Q: What does r²SCAN+D3(BJ)-ATM give for a 2D sheet of TiPBr (P3m1) (5 layers) (remark: doubtful)?
A: The work function is 4.14 eV.

Q: What does DFT (PBEsol) give for a 2D sheet of HfSn₂Te₄SSe?
A: The work function is 5.23 eV.

Q: What does DFT (PBEsol) give for the (100) surface of WMoN2 (Imm2) (5.7 Å film)?
A: The work function is 4.27 eV.

Task: estimate the DFT (PBEsol) result for the rock salt HfC(001) surface (11.4 Å film).
Answer: work function 4.23 eV
When HfC (Fm-3m) is measured, the work function is 3.47 eV (298 K).

Q: What does DFT (PBE) give for a sheet of TiSnS2Se2 (Cm) (2 layers) (remark: doubtful)?
A: The work function is 5.91 eV.

Q: What does DFT (PBEsol) give for the (110) surface of rock-salt TiN (Fm-3m) (7.5 Å film)?
A: The work function is 3.12 eV.
In the lab, TiN (Fm-3m) shows a work function of 4.6 eV.

Task: estimate the DFT (PBE) result for the face-centered cubic Co(111) surface (4.1 Å film).
Answer: work function 4.97 eV
Experimentally, Co (fcc, Fm-3m) has a work function of 5 eV.

Task: estimate the DFT (PBEsol) result for a film with its surfaces parallel to the (100) planes of Y₂Ni₂Ge (yttrium nickel germanide) (about 8 Å thick (on the ordered crystal's own axes), with Cu for the outermost Ni).
Answer: work function 3.75 eV